First-principles data

Task: estimate the ωB97M-V//PBE0-D3(BJ) result for the gas-phase reaction GaBr3(py) → GaBr3 + pyridine (py: pyridine) (remark: this method missed its lab check).
Answer: Gibbs energy change on reaction at 500 K and 1 bar 52 kJ mol⁻¹ and Gibbs energy change on reaction at 700 K and 1 bar 17 kJ mol⁻¹